First-principles data

We ran HSE on a nearest-neighbor Sr$_\text{Hf}$–V$_\text{O}$ pair in monoclinic hafnium dioxide (charge -1, spin 1/2, on the O site with 3 Hf at a mean 2.08 Å, about C1 symmetry, nucleus: Hf with 6 O at 1.98 to 2.24 Å, 3.56 Å from the atom with the most spin) (remark: hardly checked against measurements for such a metal; the orbital term is left out, and may be large; the isotropic part lacks core polarization) and found that its A$_{iso}$(¹⁷⁷Hf) is 130 MHz and its ¹⁷⁷Hf anisotropic hyperfine parameter b (A∥ = a + 2b) is 11.8 MHz.